DFT results

- hexagonal zinc selenide (No. 194): WC (remark: doubtful: it includes the strain energy of another functional's geometry) energy difference ΔE with respect to the zincblende phase 270.6 meV per atom
- rhombohedral Mg$_4$Cd$_4$S$_5$Se$_3$ (No. 160): PET-OMat-S (machine-learned potential) cell volume per atom 26.0 Å³ per atom